Crystal & Space group & System & Method & Result \\
\hline
Zr3AlC2 MAX phase & P63/mmc & - & r²SCAN+D3(BJ)+SOC & density of states within about 0.4 eV of the Fermi energy 0.270 states/eV per atom \\
BaMg2P2O8 & P-3 & - & GGA-PBEsol & elastic stiffness coefficient c$_{44}$ 21.99 GPa; Voigt-Reuss-Hill Poisson ratio ν$_{VRH}$ 0.349; polycrystalline longitudinal sound velocity 5.812 km/s; isotropic aggregate V$_{S}$ 2.800 km/s; elastic-constant Debye temperature T$_{D}$ 378.0 K \\
WGaInO$_{6}$ & P$\bar{4}$2$_{1}$m & substitutional Al impurity at the Ga site, 1 in 4 & vdW-DF-cx & calculated largest E$_{g}$ near the Fermi energy 1.296 eV; calculated energy gap between occupied and unoccupied states 1.296 eV \\
U$_{2}$SbN$_{2}$ (101) surface & I4/mmm & 7.3 Å film & r²SCAN & density of states within about 0.2 eV of the Fermi energy 0.622 states/eV per atom; spin polarisation near the Fermi level 90.54 %; largest on-site spin moment 1.703 μB \\
alpha-Ga$_{4}$GeO$_{8}$ & - & substitutional Mo impurity at the Ga site (4-fold site), 8.33% Mo & HSE & calculated largest E$_{g}$ near the Fermi energy 2.956 eV; calculated energy gap between occupied and unoccupied states 1.009 eV; total spin magnetic moment of the cell 1 μB; largest on-site spin moment 0.581 μB \\
Mn$_{3}$Sb & - & (111)-oriented film, about 9 Å thick, with Fe for the outermost Mn & PBEsol+SOC & E$_{vac}$ − E$_{F}$ 4.45 eV \\
AlRbO$_{2}$ & I$\bar{4}$2d & - & r²SCAN & electron effective mass 0.39 mₑ \\
RhRu$_{4}$ & P$\bar{3}$m1 & substitutional Pt impurity at the Ru site (site 1 of 4), 12.5% Pt & DFT-LDA & density of states within about 0.4 eV of the Fermi energy 1.036 states/eV per atom \\